formula	space group	theory	result
Rb2PtI4Cl2	#139	HSE06	formation enthalpy -1.0 eV atom⁻¹
SrCu2Si	#194	r2SCAN+rVV10	volume 19 A^3/atom
(0001) BaTh3Au2Ge4 surface	#166	r2SCAN	work function 1.5 eV
(0001) thorium nitride fluoride surface	#166	r2SCAN+D4	ionisation energy 4.2 eV